DFT results

Crystal, Symmetry, Case, Method, Remark, Result
CuIn4MgS8, "F-43m, #216", -, LDA, -, energy of mixing from CuIn2S4 and MgIn2S4 in the I41/amd structure 12.20 meV/atom
NbO4Ti(100) slab, "I-4m2, #119", 7.8 Å film, GGA-PBEsol, doubtful, density of states within about 0.2 eV of the Fermi level 0.291 states/eV per atom
AuKORb2, "P4/mmm, #123", -, GGA-PBEsol, -, density 4.528 g/cm³; mean distance to the nearest neighbour 2.881 Å; lattice constant a 5.484 Å; lattice constant c 5.159 Å; mean distance from K to its 2 nearest neighbours 2.579 Å; mean distance from Rb to its 2 nearest neighbours 2.742 Å
Al4Ni3(110) slab, "C2/m, #12", 10.8 Å film, rev-vdW-DF2, -, work function 4.47 eV
Si2GeSn, R3m, "(11-20) surface, 4.1 Å film, hydrogen-capped", LDA, doubtful: it includes the strain energy of another functional's geometry, surface energy relative to the bulk and H2 molecules 0.062 J/m²
SbBN2, R3m, "(11-20) surface, 8.6 Å film", GGA-PBEsol, "doubtful: the cells may differ in a second way, such as a distortion that only some of them made, so their differences needn't come from the stated change", calculated smallest direct gap 1.782 eV
Co2Ni2Ru, "R-3m, #166", -, RPBE, doubtful: it includes the strain energy of another functional's geometry, formation energy 0.10 eV/atom
rutile tin dioxide, "P42/mnm, #136", "neutral vacant Sn site (VSn), 24-atom cell, O-rich", SCAN, doubtful: it includes the strain energy of another functional's geometry, formation energy 6.96 eV